Relaxed structures from a DFT study of interstitial Ca at the 30° Shockley partial in Si (Fd-3m)

They can include metastable forms and reference structures, such as a clean host or a free molecule. Learned potentials proposed many of the starting structures, and made any amorphous part.

The defect in the dipole's cell (CaSi576, charge +2), relaxed in r2SCAN:
577
Lattice="20.5541 -18.8822 0.9265 19.5229 18.8822 -0.7957 0 0 15.3992" pbc="T T T"
Si 11.995 9.028 -0.322
Si 27.567 9.825 -0.265
Si 16.499 5.888 -0.154
Si 25.378 6.674 -0.181
Si 25.362 9.023 -0.187
Si 14.234 9.805 -0.203
Si 14.267 12.173 -0.179
Si 21.012 2.742 -0.053
Si 16.547 3.532 -0.09
Si 23.218 3.534 -0.079
Si 23.169 5.886 -0.13
Si 18.724 6.667 -0.127
Si 18.708 9.023 -0.139
Si 20.931 9.806 -0.136
Si 20.942 12.162 -0.104
Si 16.508 12.948 -0.113
Si 23.161 12.949 -0.131
Si 23.196 15.305 -0.063
Si 16.57 15.307 -0.033
Si 18.809 16.107 -0.012
Si 12.377 -0.41 0.138
Si 14.548 0.39 0.064
Si 21.112 0.388 0.053
Si 12.421 -2.778 0.265
Si 25.741 -2.754 0.252
Si 28.081 -6.66 0.396
Si 10.288 -6.034 0.436
Si 10.283 -3.726 0.436
Si 30.33 -5.867 0.489
Si 30.32 -3.471 0.451
Si 8.049 -6.726 0.556
Si 5.879 -2.773 0.672
Si 32.645 -2.752 0.859
Si 5.953 -0.392 0.851
Si 3.789 0.411 0.944
Si 39.553 -0.407 1.073
Si 37.362 0.406 1.131
Si 4.067 2.765 1.165
Si 6.335 3.53 1.244
Si 6.378 5.895 1.318
Si 32.99 -0.389 1.44
Si 33.13 3.617 1.444
Si 33.14 5.957 1.487
Si 8.627 6.647 1.515
Si 28.701 6.716 1.607
Si 28.69 9.056 1.629
Si 10.876 9.837 1.574
Si 9.184 -0.624 1.716
Si 10.948 2.694 1.678
Si 30.928 2.872 1.658
Si 13.135 5.88 1.677
Si 26.504 5.9 1.729
Si 15.359 9.028 1.736
Si 24.253 9.801 1.748
Si 24.342 2.748 1.843
Si 13.171 3.516 1.758
Si 26.539 3.547 1.777
Si 19.84 5.882 1.806
Si 15.366 6.667 1.755
Si 22.056 6.666 1.796
Si 22.038 9.018 1.785
Si 17.591 9.807 1.782
Si 24.255 12.149 1.775
Si 17.613 12.166 1.815
Si 19.841 12.952 1.83
Si 28.855 -0.368 1.948
Si 24.469 0.396 1.931
Si 17.675 2.744 1.857
Si 19.892 3.528 1.861
Si 19.892 15.309 1.906
Si 22.116 16.108 1.886
Si 15.592 -0.4 2.037
Si 22.264 -0.402 1.967
Si 11.244 0.368 2.035
Si 17.797 0.392 1.997
Si 17.971 -16.108 2.103
Si 20.198 -15.316 2.083
Si 20.171 -3.536 2.108
Si 15.722 -2.753 2.125
Si 22.387 -2.753 2.113
Si 20.243 -12.958 2.153
Si 15.83 -12.152 2.209
Si 22.474 -12.177 2.168
Si 15.823 -9.803 2.232
Si 22.487 -9.817 2.196
Si 18.04 -9.024 2.193
Si 24.72 -9.04 2.242
Si 18.013 -6.671 2.178
Si 24.706 -6.678 2.218
Si 13.57 -5.904 2.242
Si 20.231 -5.89 2.167
Si 13.525 -3.551 2.191
Si 26.893 -3.529 2.212
Si 11.388 -9.063 2.35
Si 26.941 -5.893 2.298
Si 9.169 -2.884 2.328
Si 29.122 -2.707 2.305
Si 29.201 -9.851 2.399
Si 11.375 -6.725 2.371
Si 30.955 0.627 2.372
Si 31.457 -6.66 2.465
Si 6.943 -5.956 2.5
Si 6.961 -3.618 2.547
Si 33.708 -5.915 2.666
Si 7.256 0.366 2.699
Si 33.773 -3.551 2.784
Si 36.036 -2.773 2.831
Si 2.719 -0.406 2.861
Si 0.529 0.402 2.918
Si 36.341 -0.424 3.07
Si 7.478 2.706 3.151
Si 34.209 0.426 3.268
Si 34.218 2.805 3.334
Si 32.032 6.722 3.43
Si 9.747 3.433 3.534
Si 29.792 3.718 3.544
Si 9.753 5.825 3.474
Si 29.793 6.028 3.541
Si 11.994 9.03 3.529
Si 11.987 6.648 3.574
Si 14.233 9.81 3.649
Si 27.582 9.81 3.582
Si 14.314 2.737 3.724
Si 27.65 2.786 3.704
Si 16.493 5.884 3.696
Si 23.179 5.885 3.716
Si 18.718 6.666 3.723
Si 25.39 6.676 3.664
Si 18.707 9.023 3.709
Si 25.368 9.026 3.66
Si 20.93 9.808 3.713
Si 14.261 12.178 3.681
Si 20.947 12.165 3.744
Si 16.502 12.95 3.744
Si 23.169 12.952 3.716
Si 27.694 0.425 3.833
Si 21.021 2.743 3.793
Si 16.539 3.527 3.762
Si 23.227 3.531 3.767
Si 16.561 15.308 3.833
Si 23.217 15.309 3.782
Si 18.799 16.106 3.847
Si 18.95 -0.396 3.912
Si 25.525 -0.401 3.894
Si 14.434 0.387 3.944
Si 21.154 0.391 3.889
Si 21.28 -16.113 4.002
Si 23.523 -15.32 4.024
Si 16.844 -3.538 4.049
Si 19.051 -2.749 4.023
Si 12.222 -0.428 4.044
Si 16.906 -15.298 4.057
Si 23.577 -12.961 4.096
Si 16.927 -12.944 4.118
Si 19.147 -12.165 4.089
Si 19.148 -9.809 4.115
Si 21.372 -9.03 4.117
Si 21.349 -6.675 4.1
Si 16.902 -5.89 4.104
Si 23.575 -5.897 4.127
Si 23.519 -3.542 4.058
Si 12.413 -2.774 4.121
Si 25.74 -2.746 4.1
Si 25.82 -12.188 4.16
Si 12.51 -9.828 4.246
Si 25.843 -9.82 4.18
Si 14.715 -9.025 4.166
Si 14.692 -6.677 4.156
Si 28.091 -6.662 4.248
Si 28.084 -9.042 4.296
Si 10.244 -5.914 4.293
Si 30.33 -5.845 4.347
Si 10.224 -3.553 4.3
Si 30.352 -3.457 4.291
Si 8.046 -6.725 4.406
Si 5.919 -2.792 4.514
Si 6.131 -0.43 4.638
Si 32.631 -2.735 4.683
Si 3.924 0.392 4.749
Si 30.946 0.617 4.801
Si 39.517 -0.41 4.972
Si 4.085 2.756 5.005
Si 32.994 -0.412 5.091
Si 37.334 0.401 5.051
Si 6.348 3.519 5.077
Si 6.386 5.887 5.159
Si 33.137 3.632 5.275
Si 33.144 5.967 5.334
Si 30.936 2.885 5.383
Si 8.631 6.644 5.361
Si 10.874 9.839 5.426
Si 10.921 2.68 5.543
Si 13.126 5.869 5.53
Si 28.695 6.725 5.502
Si 28.689 9.062 5.502
Si 13.156 3.501 5.612
Si 26.532 3.556 5.629
Si 26.497 5.907 5.587
Si 15.36 6.66 5.606
Si 22.058 6.666 5.64
Si 15.357 9.023 5.584
Si 22.037 9.018 5.633
Si 17.591 9.803 5.632
Si 24.251 9.8 5.595
Si 24.251 12.147 5.628
Si 28.973 -0.369 5.681
Si 17.679 2.746 5.703
Si 24.337 2.748 5.7
Si 19.894 3.529 5.706
Si 19.842 5.883 5.652
Si 17.616 12.161 5.663
Si 19.845 12.95 5.678
Si 22.128 16.107 5.728
Si 15.626 -0.4 5.84
Si 22.241 -0.402 5.841
Si 17.82 0.394 5.816
Si 24.437 0.396 5.814
Si 19.901 15.307 5.751
Si 20.194 -15.313 5.942
Si 17.968 -16.11 5.967
Si 20.241 -12.956 6.008
Si 22.471 -12.172 6.022
Si 22.487 -9.813 6.046
Si 18.041 -9.021 6.045
Si 18.012 -6.67 6.032
Si 20.23 -5.889 6.019
Si 13.531 -3.555 6.039
Si 20.17 -3.536 5.96
Si 15.727 -2.753 5.966
Si 22.386 -2.753 5.963
Si 11.087 0.348 5.985
Si 15.833 -12.146 6.056
Si 15.825 -9.799 6.082
Si 24.721 -9.035 6.093
Si 24.711 -6.672 6.067
Si 13.575 -5.906 6.085
Si 26.946 -5.883 6.141
Si 26.91 -3.517 6.057
Si 29.146 -2.697 6.129
Si 29.201 -9.855 6.247
Si 11.388 -9.064 6.175
Si 11.379 -6.728 6.172
Si 31.449 -6.66 6.313
Si 9.143 -2.874 6.306
Si 6.937 -5.96 6.354
Si 6.944 -3.623 6.426
Si 33.694 -5.905 6.523
Si 33.743 -3.539 6.618
Si 36.002 -2.766 6.687
Si 2.785 -0.406 6.666
Si 0.595 0.4 6.738
Si 7.089 0.394 6.653
Si 36.172 -0.404 6.95
Si 9.14 -0.621 6.961
Si 7.448 2.723 7.022
Si 33.971 0.427 7.08
Si 34.169 2.79 7.178
Si 9.745 5.829 7.328
Si 32.03 6.727 7.278
Si 9.732 3.441 7.391
Si 29.84 3.564 7.377
Si 29.829 5.922 7.385
Si 11.983 6.647 7.425
Si 11.994 9.027 7.377
Si 27.567 9.825 7.433
Si 27.653 2.774 7.542
Si 16.499 5.888 7.545
Si 25.375 6.68 7.513
Si 25.361 9.026 7.51
Si 14.233 9.806 7.497
Si 14.264 12.174 7.522
Si 27.821 0.427 7.598
Si 14.328 2.737 7.57
Si 21.01 2.742 7.643
Si 16.547 3.532 7.609
Si 23.216 3.535 7.615
Si 23.168 5.887 7.567
Si 18.724 6.667 7.572
Si 18.709 9.023 7.56
Si 20.931 9.805 7.564
Si 20.943 12.161 7.596
Si 16.505 12.95 7.588
Si 23.161 12.948 7.569
Si 23.197 15.304 7.637
Si 25.616 -0.399 7.714
Si 21.106 0.389 7.743
Si 16.566 15.309 7.666
Si 18.806 16.106 7.689
Si 21.296 -16.114 7.847
Si 12.378 -0.41 7.837
Si 18.904 -0.398 7.771
Si 14.549 0.39 7.763
Si 16.871 -15.31 7.908
Si 23.535 -15.322 7.866
Si 23.584 -12.963 7.941
Si 19.137 -12.17 7.94
Si 21.351 -6.675 7.949
Si 16.836 -3.536 7.901
Si 23.523 -3.538 7.905
Si 19.043 -2.75 7.872
Si 25.747 -2.747 7.94
Si 16.914 -12.953 7.968
Si 25.826 -12.194 8.005
Si 19.146 -9.813 7.965
Si 25.844 -9.825 8.027
Si 14.709 -9.028 8.017
Si 21.37 -9.032 7.968
Si 14.681 -6.679 8.008
Si 16.892 -5.889 7.955
Si 23.577 -5.895 7.975
Si 12.421 -2.778 7.964
Si 12.494 -9.81 8.097
Si 28.083 -9.044 8.144
Si 28.086 -6.664 8.095
Si 10.289 -6.034 8.135
Si 10.283 -3.726 8.136
Si 30.33 -3.45 8.134
Si 30.321 -5.842 8.196
Si 8.049 -6.726 8.255
Si 5.88 -2.774 8.373
Si 32.598 -2.725 8.534
Si 5.955 -0.394 8.553
Si 3.792 0.409 8.648
Si 39.554 -0.409 8.781
Si 37.362 0.4 8.838
Si 4.068 2.764 8.866
Si 6.335 3.529 8.944
Si 32.83 -0.388 8.995
Si 6.377 5.894 9.018
Si 33.119 3.619 9.137
Si 33.137 5.957 9.183
Si 8.626 6.646 9.215
Si 30.907 2.895 9.34
Si 28.696 6.724 9.306
Si 28.688 9.062 9.331
Si 10.875 9.835 9.274
Si 9.186 -0.625 9.416
Si 10.948 2.694 9.377
Si 13.136 5.879 9.376
Si 26.497 5.913 9.426
Si 15.36 9.028 9.434
Si 24.253 9.801 9.448
Si 24.335 2.75 9.539
Si 13.172 3.516 9.458
Si 26.527 3.563 9.46
Si 19.84 5.881 9.506
Si 15.366 6.666 9.455
Si 22.057 6.665 9.495
Si 22.038 9.017 9.485
Si 17.591 9.807 9.482
Si 24.256 12.149 9.475
Si 17.613 12.165 9.513
Si 19.841 12.951 9.53
Si 28.819 -0.387 9.583
Si 24.442 0.396 9.608
Si 17.675 2.744 9.557
Si 19.892 3.527 9.56
Si 19.892 15.308 9.605
Si 22.116 16.106 9.586
Si 15.594 -0.399 9.737
Si 22.246 -0.402 9.66
Si 11.246 0.368 9.735
Si 17.799 0.392 9.697
Si 17.97 -16.113 9.803
Si 20.196 -15.317 9.784
Si 20.168 -3.537 9.806
Si 15.723 -2.752 9.825
Si 22.384 -2.753 9.806
Si 20.242 -12.96 9.853
Si 15.826 -12.152 9.908
Si 22.472 -12.178 9.868
Si 15.823 -9.803 9.931
Si 22.485 -9.819 9.895
Si 18.039 -9.024 9.892
Si 24.718 -9.042 9.94
Si 18.012 -6.672 9.877
Si 24.703 -6.681 9.915
Si 13.57 -5.903 9.942
Si 20.229 -5.89 9.865
Si 13.525 -3.551 9.89
Si 26.891 -3.533 9.904
Si 30.877 0.621 9.881
Si 26.934 -5.896 9.991
Si 9.17 -2.885 10.028
Si 29.113 -2.709 9.979
Si 29.2 -9.854 10.097
Si 11.388 -9.061 10.051
Si 11.375 -6.723 10.072
Si 31.452 -6.665 10.152
Si 6.944 -5.958 10.2
Si 6.963 -3.619 10.247
Si 33.7 -5.912 10.363
Si 33.75 -3.547 10.438
Si 7.259 0.365 10.4
Si 36.016 -2.776 10.524
Si 2.719 -0.407 10.565
Si 0.53 0.4 10.62
Si 36.284 -0.422 10.757
Si 34.121 0.401 10.842
Si 7.479 2.706 10.851
Si 34.201 2.779 11.015
Si 32.029 6.721 11.127
Si 9.748 3.433 11.235
Si 29.783 3.725 11.232
Si 9.753 5.824 11.174
Si 29.788 6.034 11.242
Si 11.995 9.027 11.226
Si 11.988 6.646 11.274
Si 14.233 9.809 11.348
Si 27.582 9.81 11.286
Si 27.607 0.45 11.401
Si 14.315 2.736 11.424
Si 27.632 2.81 11.387
Si 16.493 5.883 11.396
Si 23.179 5.885 11.418
Si 18.719 6.665 11.423
Si 25.388 6.678 11.365
Si 18.708 9.022 11.409
Si 25.368 9.028 11.362
Si 20.931 9.807 11.413
Si 14.261 12.177 11.372
Si 20.948 12.164 11.443
Si 16.501 12.949 11.441
Si 23.17 12.951 11.416
Si 21.019 2.743 11.494
Si 16.54 3.526 11.462
Si 23.226 3.532 11.466
Si 16.556 15.308 11.519
Si 23.218 15.308 11.481
Si 18.794 16.106 11.544
Si 18.95 -0.396 11.614
Si 25.47 -0.405 11.579
Si 14.436 0.387 11.645
Si 21.153 0.391 11.59
Si 21.28 -16.114 11.701
Si 23.522 -15.321 11.724
Si 16.844 -3.539 11.749
Si 19.051 -2.749 11.722
Si 12.224 -0.428 11.745
Si 16.89 -15.309 11.75
Si 16.919 -12.953 11.814
Si 23.577 -12.962 11.796
Si 19.14 -12.17 11.787
Si 19.144 -9.814 11.814
Si 21.368 -9.034 11.816
Si 21.344 -6.678 11.799
Si 16.901 -5.891 11.804
Si 23.569 -5.901 11.824
Si 23.506 -3.546 11.755
Si 12.414 -2.774 11.822
Si 25.724 -2.748 11.782
Si 25.819 -12.189 11.859
Si 12.509 -9.83 11.946
Si 25.841 -9.822 11.879
Si 14.714 -9.026 11.865
Si 14.692 -6.677 11.855
Si 28.086 -6.666 11.94
Si 28.082 -9.046 11.994
Si 10.245 -5.914 11.994
Si 30.327 -5.854 12.036
Si 10.225 -3.553 12
Si 30.343 -3.466 11.961
Si 8.047 -6.725 12.109
Si 5.92 -2.793 12.214
Si 6.133 -0.431 12.338
Si 30.872 0.626 12.309
Si 32.625 -2.748 12.364
Si 3.926 0.392 12.448
Si 32.952 -0.402 12.729
Si 39.497 -0.409 12.665
Si 37.305 0.402 12.729
Si 4.086 2.756 12.704
Si 6.348 3.519 12.777
Si 6.386 5.888 12.858
Si 33.129 3.608 12.96
Si 33.137 5.95 13.029
Si 30.921 2.862 13.065
Si 8.631 6.644 13.06
Si 10.875 9.834 13.124
Si 28.816 -0.367 13.231
Si 10.921 2.68 13.243
Si 13.126 5.869 13.23
Si 28.697 6.72 13.208
Si 28.69 9.058 13.207
Si 13.156 3.501 13.312
Si 26.529 3.556 13.327
Si 26.497 5.907 13.289
Si 15.36 6.659 13.305
Si 22.058 6.665 13.341
Si 15.358 9.022 13.283
Si 22.037 9.017 13.334
Si 17.591 9.803 13.331
Si 24.252 9.798 13.297
Si 24.251 12.146 13.329
Si 17.68 2.745 13.403
Si 24.335 2.75 13.402
Si 19.895 3.529 13.408
Si 19.842 5.882 13.353
Si 17.616 12.162 13.36
Si 19.845 12.95 13.377
Si 19.899 15.308 13.447
Si 22.126 16.108 13.426
Si 15.628 -0.4 13.542
Si 22.239 -0.403 13.548
Si 17.823 0.394 13.519
Si 24.435 0.397 13.52
Si 20.189 -15.316 13.639
Si 17.96 -16.112 13.66
Si 20.237 -12.959 13.706
Si 22.468 -12.174 13.721
Si 22.484 -9.815 13.746
Si 18.038 -9.026 13.744
Si 18.01 -6.673 13.732
Si 20.227 -5.892 13.719
Si 13.531 -3.555 13.739
Si 20.167 -3.538 13.66
Si 15.728 -2.753 13.667
Si 22.382 -2.755 13.663
Si 11.087 0.349 13.685
Si 15.826 -12.155 13.753
Si 15.821 -9.806 13.781
Si 24.719 -9.038 13.791
Si 24.704 -6.676 13.765
Si 13.575 -5.907 13.785
Si 26.941 -5.893 13.835
Si 26.867 -3.528 13.752
Si 29.1 -2.72 13.778
Si 29.201 -9.855 13.945
Si 11.389 -9.066 13.876
Si 11.379 -6.729 13.873
Si 31.454 -6.665 13.999
Si 9.143 -2.873 14.005
Si 6.937 -5.959 14.055
Si 6.944 -3.622 14.126
Si 33.698 -5.913 14.219
Si 33.749 -3.545 14.302
Si 36.007 -2.775 14.383
Si 2.78 -0.405 14.36
Si 0.588 0.401 14.428
Si 7.09 0.394 14.352
Si 36.167 -0.414 14.638
Si 9.141 -0.621 14.66
Si 7.449 2.724 14.721
Si 33.965 0.431 14.776
Si 34.166 2.796 14.875
Ca 30.898 -0.511 15.044
Si 9.745 5.83 15.028
Si 32.034 6.718 14.977
Si 9.732 3.442 15.09
Si 29.85 3.536 15.083
Si 29.838 5.905 15.088
Si 11.984 6.648 15.125
Si 27.654 2.774 15.242
Si 27.821 0.425 15.3
Si 14.328 2.737 15.27
Si 25.614 -0.411 15.424
Si 21.294 -16.113 15.543
Si 18.908 -0.398 15.475
Si 16.873 -15.312 15.604
Si 23.534 -15.322 15.564
Si 23.583 -12.962 15.639
Si 19.135 -12.172 15.639
Si 21.35 -6.676 15.649
Si 16.836 -3.537 15.601
Si 23.515 -3.541 15.607
Si 19.044 -2.75 15.574
Si 16.911 -12.954 15.666
Si 25.826 -12.193 15.704
Si 19.145 -9.815 15.664
Si 25.844 -9.823 15.727
Si 14.708 -9.032 15.716
Si 21.37 -9.033 15.668
Si 14.681 -6.681 15.708
Si 16.892 -5.891 15.655
Si 23.577 -5.898 15.676
Si 12.495 -9.816 15.797
Si 28.085 -9.044 15.843
